First-principles data

Compound & Symmetry & Method & Average nearest-neighbor distance around Ti (CN = 10) [Å] & Average nearest-neighbor distance around Ta (CN = 10) [Å] \\
\hline
TaTi3Ge2Si6 & C2 & GGA-PBE & 2.714 & 2.733 \\